rev-vdW-DF2//r2SCAN+rVV10 run on (001)-oriented silicon with an otherwise bare 2×1 surface and rebonded SB step edges, reaction SiCl3* → SiCl2* + Cl* (decomposition of an adsorbed fragment; the group's Cl moves to a surface Si atom that is two bonds from its site, and its Si atom bonds to a surface Si atom that is bonded to its site) at two neighbouring rebonded atoms at a step's foot (Si-SiCl3 and Si-Cl), surface supercell of 4.73 nm² (remark: r2SCAN+rVV10 missed its lab check on barriers; a bare dimer is flat rather than buckled in some state; its electronic state is in doubt; the steps were kept buckled, though a level form with spins is lower in some methods) finished: forward reaction barrier, E_a,fwd = 0.58 eV, energy barrier of the reverse step = 1.14 eV
r2SCAN meta-GGA run on Co_Al substitutional defect at the coincidence-site interface of Al3Sc(111) and TiN(111), the latter N-terminated, on the highest-compression Al site, 1 solute per 0.87 nm², 1:4 surface-cell ratio, 0° in-plane rotation, TiN under -3.4% and -3.4% strain (remark: not checked against measurements; an idealized interface, with no sites tried inside the TiN) finished: ΔE_seg from a substitutional site in bulk Al3Sc (negative = attractive) = 0.27 eV
r2SCAN meta-GGA run on amorphous In-Ga oxide (In:Ga = 1:5), Ga atom (bonded to 5 O; 2.53 Å from the defect) at an O vacancy (charge 0; the missing O was bonded to 1 In and 2 Ga; nearest metals In at 1.4 Å, Ga at 1.5 Å, Ga at 2.5 Å, In at 3.4 Å and Ga at 3.6 Å) (remark: not checked against measurements; a learned potential made the glass; with the core hole its sign may differ) finished: initial-state Ga 1s core-level binding energy shift relative to the Ga average in the defect-free film = 0.48 eV, Ga 1s binding energy shift in the initial-state approximation, relative to the same atom without the defect = 0.31 eV
r2SCAN meta-GGA run on Pca2₁ HfO2 with 6.25% Tm on cation sites, compensated by vacancies on 1.56% of O sites, zero external stress, one special quasi-random Hf30Tm2O63 cell, domain-wall-free switching with interchange of the spacer and polar layers (remark: not checked against measurements) finished: energy of the switched state relative to the initial state, with the dopant sites unchanged = 14.4 meV per formula unit, switched charge density along c divided by two (P_s) = 47.7 μC/cm2
r2SCAN meta-GGA run on AlTa2C [P63/mmc], single additional Nb atom, Al-site kick-out, with the displaced Al kept in the cell finished: magnetic moment on the Nb atom = 0 μB, defect relaxation volume = 17.2 Å^3, d_min(Nb-Al) = 2.81 Å, d_min(Nb-Ta) = 2.90 Å
r2SCAN meta-GGA run on Ru [P63/mmc], interstitial-substitutional H-S pair (S on the Ru site), 96-site cell, 2.42 Å separation, no common host neighbours, H with 5 Ru neighbours finished: V_rel(pair) − ΣV_rel(isolated defects) = 0.5 Å^3, max. displacement of a matrix atom = 0.14 Å, Bader charge on H = -0.21 e, d_min(H-Ru) = 1.90 Å, Bader charge on S = -0.50 e, d_min(S-Ru) = 2.22 Å
r2SCAN+rVV10//rev-vdW-DF2 run on H transfer from adsorbed HCOOH to adsorbed acac, giving Hacac* + HCOO*, on Rh(100), Hacac: acetylacetone (enol), acac: acetylacetonate (remark: the same calculation in rev-vdW-DF2 missed its lab check; a lower minimum lies just before the saddle; the top lies below the separated reactants or products) finished: barrier height from the separately adsorbed reactants = -0.15 eV
ωB97M-V/SMD//B3LYP-D4 run on the fourth transition state in the aqueous cleavage of the Si-C bond of SiF3-C(SiH3)3 (a cluster model of SiC or SiCO) by F⁻, 3 further explicit waters, etchant at 1 mol/L, associative path; at this point: 3 H transfers finished: partial charge on the central Si from IAO population analysis = 2.08 e, q_IAO(leaving C) = -1.52 e
r2SCAN ΔSCF on r2SCAN+rVV10 geometries run on β-Si3N4 (0001) with surface densities of 6.0 nm⁻² for OH and 6.0 nm⁻² for NH, C atom (bonded to H, 2 C and Mg; one of 10 alike) of intact adsorbed MgCp2, surface coverage 0.67 nm⁻² (remark: not checked against measurements; the surface is metastable, as it has a lower form) finished: C 1s XPS chemical shift vs. C bonded to H, 2 C and Mg in gaseous Cp2Mg = -1.09 eV, initial-state component of the C 1s core-level binding energy shift, referenced to C bonded to H, 2 C and Mg in isolated gas-phase MgCp2 = -0.16 eV, final-state (screening) contribution to the C 1s binding-energy shift relative to C bonded to H, 2 C and Mg in gaseous MgCp2 = -0.93 eV
r2SCAN+rVV10 on rev-vdW-DF2 geometries run on bare Ni(111), ordered monolayer of the thiol C6HF5S (R-SH → RS* + ½ H2, R = pentafluorophenyl), 2.75 molecules per nm², 1 per cell (remark: not checked against measurements; uncertain by about 0.2 μB; a lower structure may have been missed) finished: spin moment change Δm_s of the FM slab on coating = -0.6 μB per molecule
B3LYP-D4/C-PCM run on second intermediate in the aqueous cleavage of the Si-O bond of Si(OH)3-OSn(OH)3 (a cluster model of a silicate of Sn) by HF, 3 further explicit waters, etchant at 1 mol/L, associative path; at this point: adduct finished: d(Si–O) for the bond to the leaving group = 1.814 Å, internuclear separation R(Si–F) of the new bond = 1.711 Å, bond angle between the newly attached and departing groups = 179 °
HSE06 hybrid DFT run on monoclinic ZrO2 [P21/c], Ge replacing Zr adjacent to Ga replacing Zr (Ge_Zr–Ga_Zr), charge 0, spin 1/2, about C1 symmetry, nucleus: Zr with 7 O at 2.09 to 2.25 Å, 3.36 Å from the atom with the most spin (remark: a lower, rearranged state exists) finished: e²qQ/h (⁹¹Zr) = -24.1 MHz, quadrupole asymmetry parameter = 0.63, site spin magnetisation (Voronoi-cell integration) = -0.005 electrons, s-orbital spin population in the atom's PAW sphere = -0.001 electrons, d-orbital spin population in the atom's PAW sphere = -0.003 electrons
PBE0-D3(BJ) on r2SCAN+rVV10 geometries run on a-InGaZnO4, reaction In-O + H2S → In-SH + H-O of one molecule with one In-O bond, for a single typical 2.12 Å bond, target In 5-fold coordinated by O, leaving O 4-fold by In at 90°, 99° and 117° to the bond (remark: a learned potential made the glass; the attacked bond doesn't fully break) finished: calculated electronic gap of the cell at k = 0 in the transition state (TS) = 2.88 eV, calculated Γ-point electronic gap of the cell in the reaction's final state = 2.76 eV
r2SCAN+rVV10 run on α-Al2O3(0001)-supported Nb_5 cluster (bare support), energetically preferred 3D or upright adsorption geometry finished: minimum Nb-Nb interatomic distance in the cluster = 2.29 Å, d_min to surface O = 2.13 Å, m_s of the cluster (Hirshfeld, net) = 1.0 μB, metal–support adhesion energy of the whole cluster, with the free cluster held in its adsorbed shape (positive if bound) = 7.48 eV
r2SCAN meta-GGA run on Os [P63/mmc], in tension along [10-10], other stresses relaxed finished: Young's modulus E in the linear elastic regime = 686 GPa
r2SCAN meta-GGA run on (Ca, Ti)-codoped w-AlN with Ca on 16.7% and Ti on 16.7% of cation sites, uniform switching path through layered-hexagonal, (0001) film, ε_biax = +2%, one quasirandom Al32Ca8Ti8N48 cell (remark: the same calculation in r2SCAN+rVV10 missed its lab check; real films switch at far lower fields) finished: forward-switching intrinsic E_c, from the steepest gradient of the energy–polarization path = 23.5 MV/cm, intrinsic switching field from the maximum slope of the energy path, backward = 21.6 MV/cm
ωB97M-V//r2SCAN+rVV10 run on LiF(100) surface, ligand transfer F* + BBr3 → Br* + BFBr2, which hands Br to a top Li atom (originally bonded to 5 F), cell area 1.18 nm² (remark: r2SCAN+rVV10 missed its lab check on barriers; a lower path may exist; the saddle may be that of another motion) finished: energy barrier from the adsorbed state = 0.50 eV, transition-state energy vs. reactants at infinite separation = -0.34 eV, reverse barrier (from the adsorbed state) = 0.55 eV
PBEsol on HSE06 geometries run on quartz (SiO2) [P3221], Sn replacing Si adjacent to Al replacing Si (Sn_Si–Al_Si), q = +1, S = 1, approximate C1 symmetry (remark: HSE06, which gave the structure, may spread the hole too far) finished: summed spin population Σρ(Al) = -0.01 electrons, summed spin population Σρ(O) = 2.04 electrons, summed spin population Σρ(Si) = -0.02 electrons, summed spin population Σρ(Sn) = -0.01 electrons
harmonic transition-state theory on rev-vdW-DF2 run on dissociation of adsorbed H2O into adsorbed OH and H on CH2CHCHCH2-precovered Mo(110) (1.8 CH2CHCHCH2 per nm²), A = 1.12 nm² (remark: this method missed its lab check on clean surfaces' barriers; the layer has a lower arrangement that the search missed) finished: log10 of the rate constant of the forward reaction in s⁻¹ at 200 °C = 10.3, log10 of the rate constant of the forward reaction in s⁻¹ at 300 °C = 10.6, log10 of the rate constant of the forward reaction in s⁻¹ at 400 °C = 10.9, log10 of the reverse rate constant in s⁻¹ at 300 °C, per site at unit coverages = -2.5
rev-vdW-DF2 run on the reaction OH* → H* + O* on Si-terminated tetragonal WSi2(112) precovered with 14.5 O per nm², 1.24 nm² cell (remark: the layer has a lower arrangement that the search missed; the surface itself rearranges; the layer rearranges into a lower form than its reference; may include a further rebuilding of the surface) finished: breaking O-H bond distance at the TS = 1.34 Å, transition-state imaginary-mode wavenumber with immobile slab atoms, sign dropped = 1143 cm⁻¹, Bader charge on the adsorbate in the transition state (net) = -1.33 e, zero-point energy correction to the forward activation energy = -0.16 eV
r2SCAN meta-GGA run on WC [P-6m2], diffusion of interstitial N, N on the C site with that atom kicked out in the ground state, at the highest saddle point for 3D diffusion, where N has 1 C and 1 W neighbors finished: lower vibrational energy ħω of N perpendicular to the migration path (host atoms fixed) = 65 meV, energy ħω of the higher of the two N modes transverse to the diffusion path (frozen lattice) = 124 meV
rev-vdW-DF2//r2SCAN+rVV10 run on NH2/H-terminated AlN(10-10) (one NH2 per surface Al, one H per surface N), reaction N-H* + AlH3(NMe3) → N-AlH2(NMe3)* + H2 (first ligand exchange), simulation cell of area 0.93 nm² (remark: not checked against measurements) finished: initial-state adsorption energy ΔE_ads (negative if energetically favourable) = -0.89 eV, E(separated products) − E(separated reactants) at the best site found = -1.64 eV
RPBE//rev-vdW-DF2 run on the reaction Al(EtCp)(CH3)2* → Al(CH3)2* + (EtCp)* on Al-terminated NiAl(100) (remark: an adsorbate's ring lies on the surface, and has nearly left its metal; no saddle, as the path falls straight to the products; the top lies below the separated reactants or products) finished: E_a along the proposed path (from the adsorbed reactant) = -0.03 eV
RPBE on r2SCAN geometries run on Ta5N6 [P63/mcm], Fe replacing N (Fe_N) (remark: not checked against measurements) finished: solution energy of Fe relative to bulk Fe and N2 = 3.00 eV